MgIn2Se4 in I-42m, (101) surface, 10.3 Å film by r2SCAN+SOC → electron affinity 4.60 eV
LiCu3Cl4 in I-42m, tetragonal by WC → electron effective mass 0.30 m_e
RhBi4 in C2/m, monoclinic, neutral Rh vacancy, supercell size: 30 atoms by HSE06 → density of states within about 0.4 eV of the Fermi level 0.464 states/eV per atom
(100) Hf2RuGe2 surface in P4/mbm, tetragonal, thickness t = 6.4 Å by GGA-PBEsol → surface energy 2.12 J/m2
Pd4In3 in R-3 by r2SCAN+rVV10 → density of states within about 0.4 eV of the Fermi level 0.353 states/eV per atom
tetragonal PbTiO3, vanadium replacing Ti, substituted fraction x = 1/8 by PBEsol+U → net spin moment of the cell 0.999 μB, largest spin moment on one atom 0.996 μB
TaNbWSi6 in Fmm2, orthorhombic, neutral Ta-on-Si antisite defect (next to 1 Nb, 5 Si, 1 Ta and 3 W), 27-atom cell, chemical potentials of the pure elements by r2SCAN+SOC (remark: doubtful: it includes the strain energy of another functional's geometry) → formation energy 1.84 eV
Ag2Al in P2/m, monoclinic, Mg replacing Ag (next to 10 Ag and 2 Al), substituted fraction x = 1/16 by GGA-PBEsol → density of states within about 0.4 eV of the Fermi level 0.260 states/eV per atom
Cd5Zn2STe6 in P1, triclinic, Bi replacing Te (site 6 of 6), substituted fraction x = 1/12 by GGA-PBEsol (remark: doubtful) → net spin moment of the cell 0.120 μB, largest spin moment on one atom 0.023 μB
(11-20) YGaGe surface in P3m1, trigonal, thickness t = 6.2 Å by HISS (remark: doubtful: it includes the strain energy of another functional's geometry) → surface energy 1.04 J/m2
RbKMn2Cl6 in Cmmm by r²SCAN → mean distance from Rb to its 8 nearest neighbours 3.420 Å
Zr2PdAu in P4/mmm, tetragonal, Cu replacing Au, substituted fraction x = 1/8 by optB88-vdW (remark: doubtful: it includes the strain energy of another functional's geometry) → substitution energy 0.94 eV